Calculated properties

Ag4Al5 [P-1, triclinic] by HSE06 => average DOS within approximately ±0.4 eV of the Fermi level 0.279 states/eV per atom
Sc3As2Se [C2/m, monoclinic], Sn_As, sublattice concentration 1/10 by r2SCAN+D3(BJ) => average DOS within approximately ±0.4 eV of the Fermi level 0.280 states/eV per atom
Hf2ZrNbS8 [Pm, monoclinic], v_S[0] (site 1 of 8), 24-site supercell by r2SCAN => average DOS within approximately ±0.4 eV of the Fermi level 0.358 states/eV per atom
Ir4Zn3Si [I4/mmm, tetragonal] by HSE06 => average DOS within approximately ±0.4 eV of the Fermi level 0.203 states/eV per atom
Y10In3Sn3 [P-62m, hexagonal] by HSE12 => average DOS within approximately ±0.4 eV of the Fermi level 0.429 states/eV per atom
SrMnP [P4/nmm], neutral P-on-Mn antisite, 24-atom cell by SCAN+rVV10 (remark: doubtful) => average DOS within approximately ±0.4 eV of the Fermi level 0.499 states/eV per atom, spin polarization near EF -11.79 %, net spin magnetic moment per cell 8.634 Bohr magnetons, largest on-site spin moment 3.079 Bohr magnetons
VCr4Al [F-43m, cubic], neutral antisite vanadium on the Cr sublattice, 24-site supercell by HSE06 => average DOS within approximately ±0.4 eV of the Fermi level 0.362 states/eV per atom
TaGe2 [P3_212, trigonal], v_Ge[0], 27-site supercell by r2SCAN => average DOS within approximately ±0.4 eV of the Fermi level 0.312 states/eV per atom
L12 Ag3In, Mn_In, sublattice concentration 1/8 by PBEsol+SOC => average DOS within approximately ±0.4 eV of the Fermi level 0.326 states/eV per atom, net spin magnetic moment per cell 4.215 Bohr magnetons, largest on-site spin moment 4.037 Bohr magnetons, maximum absolute local orbital moment 0.007 Bohr magnetons
Mg2Ir5GaB2 [P4/mbm, tetragonal], In_Ga, sublattice concentration 1/4 by HSE06 (remark: doubtful) => average DOS within approximately ±0.4 eV of the Fermi level 0.204 states/eV per atom
ScNiAl [P31m], Ge substituting for Al, 1 in 9 by r2SCAN => average DOS within approximately ±0.4 eV of the Fermi level 0.625 states/eV per atom
La5CSe4 [I4], S substituting for Se, 1 in 12 by PBEsol => average DOS within approximately ±0.4 eV of the Fermi level 0.459 states/eV per atom
Ba6Os2N6O [R-3, rhombohedral] by vdW-DF => average DOS within approximately ±0.4 eV of the Fermi level 0.700 states/eV per atom, spin polarization near EF 4.55 %, largest on-site spin moment 0.200 Bohr magnetons
Nb2Pd [P4/nmm, tetragonal], vanadium-on-Nb substitution (next to 13 Nb and 1 Pd), sublattice concentration 1/16 by r2SCAN+SOC => average DOS within approximately ±0.4 eV of the Fermi level 0.798 states/eV per atom
La2Ru3Fe [R-3m, rhombohedral] by PBEsol => average DOS within approximately ±0.4 eV of the Fermi level 1.169 states/eV per atom, spin polarization near EF -19.35 %, largest on-site spin moment 2.376 Bohr magnetons
MgLa7 [Fm-3m, cubic], La_Mg[0], 32-site supercell by PBEsol => average DOS within approximately ±0.4 eV of the Fermi level 1.361 states/eV per atom
Ti5Ga2N3 [R-3m, rhombohedral], Sn_Ti (site 3 of 3), dopant: Sn, 20% by r2SCAN => average DOS within approximately ±0.4 eV of the Fermi level 0.378 states/eV per atom
EuGe2-type BaSi2, Ta_Ba, dopant: Ta, 16.7% by rSCAN => average DOS within approximately ±0.4 eV of the Fermi level 0.413 states/eV per atom
Sr2ZnGa4Ge3 [P-4m2, tetragonal], Zn_i[0], 40-site supercell by HSE06 => average DOS within approximately ±0.4 eV of the Fermi level 0.266 states/eV per atom
Ir2ZnGa [Fm-3m, cubic] by optB86b-vdW (remark: doubtful) => average DOS within approximately ±0.4 eV of the Fermi level 0.314 states/eV per atom
beta1-Cu3Al, Mg_Al, sublattice concentration 1/8 by r2SCAN+SOC => average DOS within approximately ±0.4 eV of the Fermi level 0.262 states/eV per atom
Mg4Pd5Bi4 [R3m], neutral Mg interstitial, 52-atom cell by r2SCAN => average DOS within approximately ±0.4 eV of the Fermi level 0.324 states/eV per atom
Y8GaTe4S3 [R-3m, rhombohedral] by r2SCAN => average DOS within approximately ±0.4 eV of the Fermi level 0.361 states/eV per atom
TaPt2SSe5 [P3m1] by mBEEF => average DOS within approximately ±0.4 eV of the Fermi level 0.228 states/eV per atom
AlB2N2P [P3m1, trigonal], C_P (3-fold site), dopant: C, 25% by TPSS => average DOS within approximately ±0.4 eV of the Fermi level 0.077 states/eV per atom
Nb2Ni2GeSi [P4mm, tetragonal], v_Nb[0] (next to 1 Ge, 4 Nb, 4 Ni and 4 Si), 24-site supercell by SCAN+rVV10 => average DOS within approximately ±0.4 eV of the Fermi level 0.626 states/eV per atom
Sr4SbAs [P4/mmm], Ca substituting for Sr, 1 in 16 by HSE06 => average DOS within approximately ±0.4 eV of the Fermi level 0.417 states/eV per atom
Ti13Si3 [Pmm2, orthorhombic], As_Si (site 3 of 3), sublattice concentration 1/6 by mBEEF => average DOS within approximately ±0.4 eV of the Fermi level 1.054 states/eV per atom
Ta5Si3 [Fmmm, orthorhombic], Cu_Si (10-fold site), sublattice concentration 1/12 by PBEsol => average DOS within approximately ±0.4 eV of the Fermi level 0.313 states/eV per atom
AlNb2C [Cm, monoclinic] by r2SCAN (remark: doubtful: the average over energy may be far from the value at the Fermi level itself, and can even change the other way) => average DOS within approximately ±0.4 eV of the Fermi level 0.332 states/eV per atom
ZrPtS3Te [P3m1, trigonal] by rev-vdW-DF2 (remark: doubtful: it relaxed to a cell whose proportions differ from the given one's by over 8%) => average DOS within approximately ±0.4 eV of the Fermi level 0.266 states/eV per atom
TaPt2 [I4/mmm, tetragonal], Co_Pt, sublattice concentration 1/18 by PBEsol => average DOS within approximately ±0.4 eV of the Fermi level 0.390 states/eV per atom